DFT results

formula  symmetry  system  functional  cleaving energy [J/m²]
rucklidgeite (PbBi₂Te₄)  -  2D form, 1 layer  r2SCAN+rVV10  0.30
rhombohedral GeSe  R3m  sheet, 3 layers  rev-vdW-DF2  0.92